DFT results

Q: What does PBEsol give for antipolar orthorhombic (Pbca) HfO2 with Si on 6.25% of the cation sites (clamped to the polar phase's (001) plane at +1% biaxial strain, in its own lowest orientation, one quasi-random Hf30Si2O64 cell) (remark: not checked against measurements)?
A: The pseudocubic short-axis length is 4.929 Å, the second-longest pseudocubic lattice parameter is 5.038 Å and the longest edge of the pseudocubic cell is 5.317 Å.

Task: estimate the r²SCAN result for Hf0.5Zr0.5O2:Cr (6.25 cat%) in the monoclinic P21/c phase with compensating V_O on 1.56% of sites (cell and ions relaxed to zero stress, single Hf15Zr15Cr2O63 SQS cell) (remark: not checked against measurements).
Answer: pseudocubic short-axis length 5.129 Å, second-longest pseudocubic lattice parameter 5.171 Å and longest edge of the pseudocubic cell 5.319 Å

Q: What does r2SCAN+rVV10 give for tetragonal (P42/nmc) Hf0.5Zr0.5O2 with Gd on 12.5% of the cation sites and Ta on 12.5% of the cation sites (stress-free, one quasi-random Hf12Zr12Gd4Ta4O64 cell) (remark: not checked against measurements)?
A: The pseudocubic short-axis length is 5.108 Å, the second-longest pseudocubic lattice parameter is 5.119 Å and the longest edge of the pseudocubic cell is 5.196 Å.

Task: estimate the LDA result for tetragonal (P42/nmc) HfO2 with Y on 12.5% of the cation sites, Ti on 6.25% of the cation sites and compensating vacancies on 3.12% of the O sites (stress-free, one quasi-random Hf26Y4Ti2O62 cell) (remark: not checked against measurements; the tetragonal cell is distorted, and is tetragonal only on average).
Answer: pseudocubic short-axis length 5.027 Å, second-longest pseudocubic lattice parameter 5.058 Å and longest edge of the pseudocubic cell 5.064 Å

Q: What does PBEsol give for tetragonal (P42/nmc) Hf0.5Zr0.5O2 (clamped to the polar phase's (101) plane at 0% biaxial strain, in its own lowest orientation, one quasi-random Hf16Zr16O64 cell) (remark: not checked against measurements)?
A: The pseudocubic short-axis length is 5.034 Å, the second-longest pseudocubic lattice parameter is 5.065 Å and the longest edge of the pseudocubic cell is 5.182 Å.

Q: What does r²SCAN give for tetragonal (P42/nmc) Hf0.5Zr0.5O2 with Mg on 6.25% of the cation sites and compensating vacancies on 3.12% of the O sites (clamped to the polar phase's (111) plane at 0% biaxial strain, in its own lowest orientation, one quasi-random Hf15Zr15Mg2O62 cell) (remark: not checked against measurements; the tetragonal cell is distorted, and is tetragonal only on average)?
A: The pseudocubic short-axis length is 5.075 Å, the second-longest pseudocubic lattice parameter is 5.098 Å and the longest edge of the pseudocubic cell is 5.157 Å.

Q: What does HSE06 give for ZrO2:Pb (6.25 cat%) in the monoclinic P21/c phase with compensating V_O on 3.12% of sites (cell and ions relaxed to zero stress, single Zr30Pb2O62 SQS cell) (remark: not checked against measurements)?
A: The pseudocubic short-axis length is 5.153 Å, the second-longest pseudocubic lattice parameter is 5.202 Å and the longest edge of the pseudocubic cell is 5.350 Å.

Q: What does LDA give for ZrO2:Zn (3.12 cat%) in the monoclinic P21/c phase with compensating V_O on 1.56% of sites (Zr31ZnO63 SQS supercell, one configuration, matched to the polar phase's (001) plane at 0% biaxial strain, own lowest-energy orientation) (remark: not checked against measurements)?
A: The pseudocubic short-axis length is 5.014 Å, the second-longest pseudocubic lattice parameter is 5.206 Å and the longest edge of the pseudocubic cell is 5.240 Å.

Task: estimate the r²SCAN result for polar o-Hf0.5Zr0.5O2 with 6.25% of the cations replaced by Ce (Hf15Zr15Ce2O64 SQS supercell, one configuration, matched to the polar phase's (001) plane at +2% biaxial strain, own lowest-energy orientation) (remark: not checked against measurements).
Answer: pseudocubic short-axis length 5.022 Å, second-longest pseudocubic lattice parameter 5.180 Å and longest edge of the pseudocubic cell 5.392 Å

Q: What does r2SCAN+rVV10 give for antipolar orthorhombic (Pbca) HfO2 doped with 18.8 cat.% Sb, charge-compensated by oxygen vacancies on 4.69% of the O sites (cell and ions relaxed to zero stress, single Hf26Sb6O61 SQS cell) (remark: not checked against measurements; a more distorted form of the stress-free antipolar phase is lower)?
A: The pseudocubic short-axis length is 5.032 Å, the second-longest pseudocubic lattice parameter is 5.119 Å and the longest edge of the pseudocubic cell is 5.269 Å.

Q: What does HSE06 give for t-phase HfO2 (space group P42/nmc) with 6.25 cation% In and 6.25 cation% Nb (cell and ions relaxed to zero stress, single Hf28In2Nb2O64 SQS cell) (remark: not checked against measurements; the tetragonal cell is distorted, and is tetragonal only on average)?
A: The pseudocubic short-axis length is 5.073 Å, the second-longest pseudocubic lattice parameter is 5.077 Å and the longest edge of the pseudocubic cell is 5.217 Å.

Q: What does r2SCAN+rVV10 give for polar orthorhombic (Pca21) ZrO2 with Ti on 6.25% of the cation sites (clamped to the polar phase's (111) plane at 0% biaxial strain, in its own lowest orientation, one quasi-random Zr30Ti2O64 cell) (remark: not checked against measurements)?
A: The pseudocubic short-axis length is 5.037 Å, the second-longest pseudocubic lattice parameter is 5.064 Å and the longest edge of the pseudocubic cell is 5.267 Å.

Task: estimate the r²SCAN result for monoclinic (P21/c) HfO2 with Y on 12.5% of the cation sites and compensating vacancies on 3.12% of the O sites, with the dopants clustered on neighbouring sites (variable-cell relaxation to zero stress, Hf28Y4O62 supercell) (remark: not checked against measurements).
Answer: pseudocubic short-axis length 5.170 Å, second-longest pseudocubic lattice parameter 5.196 Å and longest edge of the pseudocubic cell 5.333 Å

Q: What does PBEsol give for La-doped, O-deficient tetragonal Hf0.5Zr0.5O2 (P42/nmc) with La on 6.25% of cation sites and compensating vacancies on 1.56% of O sites (Hf15Zr15La2O63 SQS supercell, one configuration, matched to the polar phase's (111) plane at +1% biaxial strain, own lowest-energy orientation) (remark: not checked against measurements; the tetragonal cell is distorted, and is tetragonal only on average)?
A: The pseudocubic short-axis length is 5.108 Å, the second-longest pseudocubic lattice parameter is 5.129 Å and the longest edge of the pseudocubic cell is 5.223 Å.

Task: estimate the LDA result for t-ZrO2 (P42/nmc) with 3.12% N on the anion sites and 1.56% compensating O vacancies (per O site) (epitaxially constrained to the polar phase's -2% biaxially strained (111) plane, in its own most stable orientation, Zr32O61N2 cell) (remark: not checked against measurements).
Answer: pseudocubic short-axis length 5.018 Å, second-longest pseudocubic lattice parameter 5.019 Å and longest edge of the pseudocubic cell 5.093 Å

Task: estimate the PBEsol result for antipolar orthorhombic (Pbca) HfO2 doped with 3.12 cat.% Mg, charge-compensated by oxygen vacancies on 1.56% of the O sites (Hf31MgO63 SQS supercell, one configuration, matched to the polar phase's (001) plane at +1% biaxial strain, own lowest-energy orientation) (remark: not checked against measurements).
Answer: pseudocubic short-axis length 4.960 Å, second-longest pseudocubic lattice parameter 5.066 Å and longest edge of the pseudocubic cell 5.273 Å